First-principles data

At the HSE06-D3(BJ)//r2SCAN+rVV10 level, the reaction O-H* + MoCl5 → O-MoCl4* + HCl at a full inhibitor layer of trimethoxy(propyl)silane (bound by Si(nPr)(OMe)3 + H* → SiC5H13O2* + CH4O; 1.6 per nm²), less one molecule per cell, on OH-terminated amorphous Ta2O5 (4.7 OH nm⁻²) (lateral cell area: 1.27 nm²) (remark: not checked against measurements; one patch of a glass that a learned potential made; the slab has a lower form) shows a transition-state energy referenced to the reactants at infinite separation of -1.04 eV, an activation barrier relative to the adsorbed state of 0.50 eV, a change in transition-state energy on inhibition, inhibited minus uninhibited, most favourable site on each surface of 1.41 eV, a reaction energy from the separated reactants to the adsorbed products of -1.76 eV and an overall reaction energy, separated reactants to separated products of -1.50 eV.
At the r2SCAN+rVV10 level, the reaction MoO2(acac)2 → C10H13MoO6* + H* (by C-H scission; MoO2(acac)2 = bis(acetylacetonato)dioxomolybdenum) on clean Ru(0001) (lateral cell area: 1.57 nm²) (remark: this method missed its lab check on barriers; a structure isn't fully relaxed) shows a transition-state energy referenced to the reactants at infinite separation of -3.76 eV.
At the optB88-vdW//r2SCAN+rVV10 level, the reaction O-H* + InCp → O-In* + CpH (InCp = (cyclopentadienyl)indium) at a full inhibitor layer of aniline (bound by aniline + OH* → C6H6N* + H2O; 4.5 per nm²), less one molecule per cell, on amorphous Al2O3 with 7.2 OH per nm² (1.11 nm² cell) (remark: not checked against measurements; one patch of a glass that a learned potential made; the slab has a lower form) shows a transition-state energy referenced to the reactants at infinite separation of 0.34 eV, an activation barrier relative to the adsorbed state of 0.89 eV, a change in transition-state energy on inhibition, inhibited minus uninhibited, most favourable site on each surface of 0.63 eV, a reaction energy from the separated reactants to the adsorbed products of -1.01 eV and an overall reaction energy, separated reactants to separated products of -0.54 eV.
At the rev-vdW-DF2//r2SCAN+rVV10 level, the reaction Hf(NMe2)4 → Hf(NMe2)3* + NMe2* (Hf(NMe2)4 = tetrakis(dimethylamido)hafnium) at a full inhibitor layer of imidazole (bound by imidazole → C3H3N2* + ½ H2; 6.1 per nm²) on bare W(110) (1.48 nm² cell) (remark: not checked against measurements; from a constrained structure, not a true saddle) shows a transition-state energy referenced to the reactants at infinite separation of 5.16 eV, an activation barrier relative to the adsorbed state of 5.75 eV and a change in transition-state energy on inhibition, inhibited minus uninhibited, most favourable site on each surface of 8.16 eV.
According to r2SCAN+rVV10, the reaction Mo(CO)6 → Mo(CO)5* + CO* at a full inhibitor layer of acetic acid (bound by AcOH → C2H3O2* + ½ H2; 5.6 per nm²) on bare TiN(100) slab (lateral cell area: 1.78 nm²) (remark: not checked against measurements) has a transition-state energy referenced to the reactants at infinite separation of 1.15 eV, an activation barrier relative to the adsorbed state of 1.65 eV, a change in transition-state energy on inhibition, inhibited minus uninhibited, most favourable site on each surface of 2.23 eV and a reaction energy from the separated reactants to the adsorbed products of 0.93 eV.
According to rev-vdW-DF2//r2SCAN+rVV10, the reaction [C8H18O3P]* + Mo(CO)6 → [C8H18O3P]Mo(CO)5* + CO at a full inhibitor layer of octylphosphonic acid (bound by OctPO3H2 → PC8H18O3* + ½ H2; 5.9 per nm²), less one molecule per cell, on bare Mo(110) (1.54 nm² cell) (remark: not checked against measurements; from a constrained structure, not a true saddle; the reference layer relaxed to a lower form) has a transition-state energy referenced to the reactants at infinite separation of 5.70 eV and an activation barrier relative to the adsorbed state of 6.20 eV.
According to r2SCAN+rVV10, the reaction HfCp2Me2 → Hf(C5H5)2Me* + Me* (HfCp2Me2 = bis(cyclopentadienyl)dimethylhafnium) at a full inhibitor layer of acetic acid (bound by AcOH → C2H3O2* + ½ H2; 6.7 per nm²), less one molecule per cell, on clean Cu(111) (lateral cell area: 1.48 nm²) (remark: not checked against measurements; an unconfirmed saddle; the inhibitors move aside, over an unknown barrier) has a transition-state energy referenced to the reactants at infinite separation of 0.93 eV, an activation barrier relative to the adsorbed state of 1.52 eV and a change in transition-state energy on inhibition, inhibited minus uninhibited, most favourable site on each surface of 1.29 eV.
At the r2SCAN+rVV10 level, the reaction Ru(tmm)(CO)3 → Ru(tmm)(CO)2* + CO (Ru(tmm)(CO)3 = tricarbonyl(trimethylenemethane)ruthenium) at a full inhibitor layer of phenol (bound by phenol + OH* → C6H5O* + H2O; 4.1 per nm²), less one molecule per cell, on amorphous SiO2 with 4.1 OH per nm² (1.45 nm² cell) (remark: not checked against measurements; from a constrained structure, not a true saddle; one patch of a glass that a learned potential made; the constraint may raise the top; the slab has a lower form) shows a transition-state energy referenced to the reactants at infinite separation of 2.17 eV, an activation barrier relative to the adsorbed state of 2.80 eV and a change in transition-state energy on inhibition, inhibited minus uninhibited, most favourable site on each surface of 1.13 eV.
According to rev-vdW-DF2//r2SCAN+rVV10, the reaction O-H* + MoCl5 → O-MoCl4* + HCl at a full inhibitor layer of trimethoxy(propyl)silane (bound by Si(nPr)(OMe)3 + H* → SiC5H13O2* + CH4O; 2.5 per nm²) on OH-terminated amorphous HfO2 (6.7 OH nm⁻²) (lateral cell area: 1.19 nm²) (remark: not checked against measurements; from a constrained structure, not a true saddle; one patch of a glass that a learned potential made; the true top may be higher) has a transition-state energy referenced to the reactants at infinite separation of 1.35 eV, an activation barrier relative to the adsorbed state of 1.94 eV and a change in transition-state energy on inhibition, inhibited minus uninhibited, most favourable site on each surface of 2.98 eV.
According to optB88-vdW//r2SCAN+rVV10, the reaction N-H* + MoO2Cl2 → N-MoOCl2(OH)* at a full inhibitor layer of butanethiol (bound by BuSH + NH2* → C4H9S* + NH3; 3.4 per nm²), less one molecule per cell, on NH2/H-terminated Si(100)-(2×1) (one of each per dimer, all NH2 on the same side of the dimer row) (lateral cell area: 1.18 nm²) (remark: not checked against measurements) has a transition-state energy referenced to the reactants at infinite separation of 0.44 eV, an activation barrier relative to the adsorbed state of 1.70 eV, a change in transition-state energy on inhibition, inhibited minus uninhibited, most favourable site on each surface of 1.18 eV and a reaction energy from the separated reactants to the adsorbed products of -0.68 eV.
According to r2SCAN+rVV10, the reaction O-H* + MoO2Br2 → O-MoOBr2(OH)* on disordered RuO2 layer on Ru(0001), with 3.8 OH per nm² (a model of ruthenium's native oxide) (1.57 nm² cell) (remark: this method missed its lab check on barriers; a structure isn't fully relaxed; one patch of a glass that a learned potential made; other bonds change too) has a transition-state energy referenced to the reactants at infinite separation of -1.08 eV.
According to RPBE//r2SCAN+rVV10, the reaction RuCp2 → Ru(C5H5)* + C5H5* (RuCp2 = bis(cyclopentadienyl)ruthenium) on bare Co(0001) (0.84 nm² cell) (remark: r2SCAN+rVV10 missed its lab check on barriers; a higher saddle may lie on the way; crowded by its periodic images) has a transition-state energy referenced to the reactants at infinite separation of 1.80 eV.
At the rev-vdW-DF2//r2SCAN+rVV10 level, the reaction [C6H6N]* + Ta(NMe2)5 → NMe2* + [C6H6N]Ta(NMe2)4* (Ta(NMe2)5 = pentakis(dimethylamido)tantalum) at a full inhibitor layer of aniline (bound by aniline → C6H6N* + ½ H2; 3.9 per nm²) on bare TaN(100) (cubic, distorted) (lateral cell area: 1.54 nm²) (remark: not checked against measurements; from a constrained structure, not a true saddle; its electronic state is in doubt; the ideal slab's distortion is peculiar to this cell) shows a transition-state energy referenced to the reactants at infinite separation of 7.38 eV and an activation barrier relative to the adsorbed state of 7.98 eV.
At the rev-vdW-DF2//r2SCAN+rVV10 level, the reaction [C4H9S]* + HfCl4 → Cl* + [C4H9S]HfCl3 at a full inhibitor layer of butanethiol (bound by BuSH + OH* → C4H9S* + H2O; 5.8 per nm²) on hydroxylated hexagonal La2O3(0001), with 10.0 OH per nm² (1.20 nm² cell) (remark: not checked against measurements; a higher saddle may lie on the way; from a constrained structure, not a true saddle; other bonds change too; the slab has a lower form; the surface has many forms, and lower ones may exist) shows a transition-state energy referenced to the reactants at infinite separation of 2.20 eV and an activation barrier relative to the adsorbed state of 2.51 eV.